Si2GeSn (space group R3m), neutral antisite tin on the germanium sublattice, 52-atom cell | DFT-PBE | calculated energy of the lowest unoccupied state relative to the highest occupied state 0.000 eV